crystal, symmetry, system, theory, result
α-YAl₃, -, "neutral Al interstitial, 24-atom supercell", DFT-LDA, N(E) within ~0.4 eV of EF 0.302 states/eV per atom
In₃GaAlP₄As, #8, -, r2SCAN meta-GGA, electron band mass 0.10 mₑ
InTe, I4/mmm, "P substituting for Te, under +1% of biaxial strain in the (001) plane, 12.5% P", DFT-LDA, a 4.341 angstrom; length of lattice vector c 5.928 angstrom; mean distance between the dopant and its 6 nearest neighbours 2.848 angstrom; ΔV/V (per-atom volumes) -2.384 %
Sc₂AlInN₄, #8, -, GGA-PBE, electron band mass 0.53 mₑ
hexagonal GaTe, #194, "two-dimensional structure, 2 layers thick", PBE+D3(BJ), conduction band minimum below the vacuum level 4.07 eV
SrGa₂H₂, #164, "neutral Ga vacancy, 40-atom supercell", r2SCAN meta-GGA, N(E) within ~0.4 eV of EF 0.086 states/eV per atom
GeSnO₄(010) surface, #65, 9.8 Å thin film, GGA-PBEsol, surface energy 1.19 J/m²
ScAlPAs, Pmn21, "(100) surface, 6.1 Å film", GGA-PBE, surface energy 0.67 J/m²